Calculated properties

- Y2Fe2Si2C in C2/m, (20-1) surface, ending in Si over Fe: DFT-r2SCAN surface relaxation Δz of the outer Si atoms (relative to the slab center, outward positive) 0.02 Å
- sodium trithiophosphate (Na3POS3) in Cmc21, orthorhombic, (010) surface, outermost layer Na2S, subsurface NaS2: DFT-r2SCAN surface relaxation Δz of the outer S atoms (relative to the slab center, outward positive) 0.02 Å, surface relaxation Δz of the outer Na atoms (relative to the slab center, outward positive) -0.18 Å
- hexagonal dinickel silicide(10-10), outermost layer NiSi, subsurface 2 Ni: DFT-r2SCAN surface relaxation Δz of the outer Ni atoms (relative to the slab center, outward positive) -0.01 Å, surface relaxation Δz of the outer Si atoms (relative to the slab center, outward positive) -0.05 Å
- PbTe3(001) in P4/mmm, tetragonal, outermost layer half a plane of PbTe, subsurface 2 Te: r2SCAN+rVV10 surface relaxation Δz of the outer Pb atoms (relative to the slab center, outward positive) -0.18 Å, surface relaxation Δz of the outer Te atoms (relative to the slab center, outward positive) -0.31 Å
- LuCuSi(10-10) in P63/mmc, hexagonal, outermost layer half a plane of Lu, subsurface CuSi: DFT-r2SCAN surface relaxation Δz of the outer Lu atoms (relative to the slab center, outward positive) -0.31 Å
- C18H28Cl4N4O10S2Zn in P-1, (1-10) surface, ending in H (out of CHS) over H (out of CH), H, C (out of CH), CH (out of COH), half a plane of H, N, H (out of CH), Cl, C (out of CH), half a plane of H, O (out of COH), H, Cl, O, H (out of CH), H, CH2, C (out of CH), CH, H, CS (out of CHS) and C2O2: r2SCAN+rVV10 surface relaxation Δz of the outer H atoms (relative to the slab center, outward positive) -0.08 Å
- Cs2CoO3 in Cmce, (001) surface, ending in half a plane of O over Co: r2SCAN+U surface relaxation Δz of the outer O atoms (relative to the slab center, outward positive) -0.24 Å
- antiperovskite Fe3SnC(110) in Pm-3m, cubic, outermost layer half a plane of Fe, subsurface FeSnC: DFT-r2SCAN surface relaxation Δz of the outer Fe atoms (relative to the slab center, outward positive) -0.35 Å
- ZnWF6 in R-3, (01-12) surface, ending in half a plane of F over 2 F and ZnW: r2SCAN+U surface relaxation Δz of the outer F atoms (relative to the slab center, outward positive) 0.04 Å
- tetradymite-type Bi2TeSe2(01-111), outermost layer Se, subsurface Bi and Te: r2SCAN+rVV10 surface relaxation Δz of the outer Se atoms (relative to the slab center, outward positive) -0.11 Å
- Ag2CdSiSe2S2(100) in C2, monoclinic, outermost layer half a plane of Ag, subsurface Se: DFT-r2SCAN surface relaxation Δz of the outer Ag atoms (relative to the slab center, outward positive) -1.18 Å
- LuB2C2(100) in P4/mbm, tetragonal, outermost layer half a plane of Lu, subsurface B: DFT-r2SCAN surface relaxation Δz of the outer Lu atoms (relative to the slab center, outward positive) -0.24 Å
- Fe4Pt(101) in I4/m, tetragonal, outermost layer Fe, subsurface Fe and Pt: DFT-r2SCAN surface relaxation Δz of the outer Fe atoms (relative to the slab center, outward positive) -0.08 Å
- calcium iridate (CaIrO3) in Cmcm, orthorhombic, (011) surface, outermost layer 2 O, subsurface O: DFT-r2SCAN surface relaxation Δz of the outer O atoms (relative to the slab center, outward positive) -0.06 Å
- LaPd5Si2 in Immm, (103) surface, ending in Si over 2 Pd: DFT-r2SCAN surface relaxation Δz of the outer Si atoms (relative to the slab center, outward positive) -0.09 Å
- Hf5Si3N in P63/mcm, (0001) surface, ending in half a plane of Hf2N over Hf3Si3: DFT-r2SCAN surface relaxation Δz of the outer Hf atoms (relative to the slab center, outward positive) 0.00 Å, surface relaxation Δz of the outer N atoms (relative to the slab center, outward positive) -0.37 Å
- YInO3 in Pnma, (001) surface, ending in O over 2 O and Y: DFT-r2SCAN surface relaxation Δz of the outer O atoms (relative to the slab center, outward positive) -1.06 Å
- Heusler TmAu2In(111) in Fm-3m, cubic, outermost layer half a plane of In, subsurface Au: DFT-r2SCAN surface relaxation Δz of the outer In atoms (relative to the slab center, outward positive) -0.21 Å
- Sc4PdPt2(10-11) in R-3m, rhombohedral, outermost layer Sc, subsurface Pt, Sc and Pd: DFT-r2SCAN surface relaxation Δz of the outer Sc atoms (relative to the slab center, outward positive) -0.07 Å
- Ca2MnIr3 in R-3m, (0001) surface, ending in half a plane of Mn over Ca: DFT-r2SCAN surface relaxation Δz of the outer Mn atoms (relative to the slab center, outward positive) -0.12 Å
- CaPtIn in Pnma, (210) surface, ending in Pt over Ca: DFT-r2SCAN surface relaxation Δz of the outer Pt atoms (relative to the slab center, outward positive) -0.36 Å
- C11H11NO5Zn(10-2) in P-1, triclinic, outermost layer H (out of COH2), subsurface CH2 (out of C5H3), half a plane of H, O (out of O2H), half a plane of H, OH (out of O2H), half a plane of H, N, C4H (out of C5H3), C, ZnCH, O, 3 C, COH (out of COH2) and H: r2SCAN+rVV10 surface relaxation Δz of the outer H atoms (relative to the slab center, outward positive) 0.04 Å
- NaVSe2(10-14) in R-3m, rhombohedral, outermost layer Se, subsurface NaV: DFT-r2SCAN surface relaxation Δz of the outer Se atoms (relative to the slab center, outward positive) 0.17 Å
- Y2MgSe4(110) in Fd-3m, cubic, outermost layer half a plane of YSe2, subsurface YMgSe2: r2SCAN+rVV10 surface relaxation Δz of the outer Y atoms (relative to the slab center, outward positive) -0.29 Å